Computed values

Ba2Ga3Al5 [P-4m2]; r²SCAN; interband ε2 (0.5 eV) 29; interband ε2 (0.75 eV) 31; interband ε2 (1 eV) 24; interband ε2 (1.25 eV) 22; interband ε2 (1.5 eV) 23; interband ε2 (2 eV) 33
La3Pt4Zn4 [Immm]; r²SCAN; interband ε2 (0.5 eV) 68; interband ε2 (0.75 eV) 60; interband ε2 (1 eV) 43; interband ε2 (1.25 eV) 29; interband ε2 (1.5 eV) 23; interband ε2 (2 eV) 17
Zn9Mg2Ca3 [No. 71]; r²SCAN; interband ε2 (3 eV) 9.8; interband ε2 (5 eV) 3.9
Pt3Pd3Ge2 [No. 47]; r²SCAN; interband ε2 (3 eV) 20; interband ε2 (5 eV) 7.5
In2Ba6O [No. 225]; r²SCAN; interband ε2 (0.5 eV) 27; interband ε2 (0.75 eV) 23; interband ε2 (1 eV) 19; interband ε2 (1.25 eV) 17; interband ε2 (1.5 eV) 15; interband ε2 (2 eV) 10
Al4BeSc5 [No. 123]; r²SCAN; interband ε2 (0.5 eV) 19; interband ε2 (0.75 eV) 18; interband ε2 (1 eV) 21; interband ε2 (1.25 eV) 30; interband ε2 (1.5 eV) 32; interband ε2 (2 eV) 25
RhSr3 [No. 63]; r2SCAN+rVV10; interband ε2 (3 eV) 6.3; interband ε2 (5 eV) 1.9
HfTi2Ni [P4/mmm]; r²SCAN; interband ε2 (3 eV) 16; interband ε2 (5 eV) 8.6
ordered Ba0.5Ca0.5Mg3 [No. 38]; r²SCAN; interband ε2 (3 eV) 4.6; interband ε2 (5 eV) 2.0
AmCe4N5 [No. 139]; r²SCAN; interband ε2 (0.5 eV) 25; interband ε2 (0.75 eV) 15; interband ε2 (1 eV) 12; interband ε2 (1.25 eV) 9.9; interband ε2 (1.5 eV) 7.0; interband ε2 (2 eV) 4.9
Rh7Sc4Sb6 [No. 229]; r²SCAN; interband ε2 (0.5 eV) 21; interband ε2 (0.75 eV) 38; interband ε2 (1 eV) 23; interband ε2 (1.25 eV) 23; interband ε2 (1.5 eV) 28; interband ε2 (2 eV) 18
InAu2Ca3 [No. 123]; r²SCAN; interband ε2 (0.5 eV) 58; interband ε2 (0.75 eV) 35; interband ε2 (1 eV) 20; interband ε2 (1.25 eV) 13; interband ε2 (1.5 eV) 6.0; interband ε2 (2 eV) 4.6
SnPt7Ge2 [No. 139]; r²SCAN; interband ε2 (3 eV) 14; interband ε2 (5 eV) 7.4
InPdRhLa [No. 187]; r²SCAN; interband ε2 (0.5 eV) 93; interband ε2 (0.75 eV) 50; interband ε2 (1 eV) 26; interband ε2 (1.25 eV) 22; interband ε2 (1.5 eV) 17; interband ε2 (2 eV) 14
La2NF [No. 166]; r²SCAN; interband ε2 (3 eV) 2.3; interband ε2 (5 eV) 5.8
Li4Pt [I4/m]; r²SCAN; interband ε2 (0.5 eV) 12; interband ε2 (0.75 eV) 25; interband ε2 (1 eV) 50; interband ε2 (1.25 eV) 34; interband ε2 (1.5 eV) 21; interband ε2 (2 eV) 7.2
Cu2AsSe2S [No. 36]; r²SCAN; interband ε2 (3 eV) 6.6; interband ε2 (5 eV) 3.8
RuNb2Ta [No. 123]; r²SCAN; interband ε2 (0.5 eV) 80; interband ε2 (0.75 eV) 72; interband ε2 (1 eV) 54; interband ε2 (1.25 eV) 43; interband ε2 (1.5 eV) 38; interband ε2 (2 eV) 26
In2Li3 [No. 166]; r²SCAN; interband ε2 (0.5 eV) 12; interband ε2 (0.75 eV) 4.9; interband ε2 (1 eV) 3.9; interband ε2 (1.25 eV) 5.7; interband ε2 (1.5 eV) 14; interband ε2 (2 eV) 17
Heusler SnTiPd2; r²SCAN; interband ε2 (3 eV) 13; interband ε2 (5 eV) 9.4
CoMn3Ti4 [No. 123]; r²SCAN; interband ε2 (0.5 eV) 55; interband ε2 (0.75 eV) 37; interband ε2 (1 eV) 34; interband ε2 (1.25 eV) 33; interband ε2 (1.5 eV) 27; interband ε2 (2 eV) 23
Sn2ZnMgSr [No. 129]; r²SCAN; interband ε2 (0.5 eV) 16; interband ε2 (0.75 eV) 11; interband ε2 (1 eV) 8.9; interband ε2 (1.25 eV) 8.7; interband ε2 (1.5 eV) 13; interband ε2 (2 eV) 19
ordered YGa0.5Al0.5 [No. 225]; r²SCAN; interband ε2 (3 eV) 15; interband ε2 (5 eV) 5.7
BiCu2Pd9 [No. 123]; r²SCAN; interband ε2 (3 eV) 11; interband ε2 (5 eV) 6.1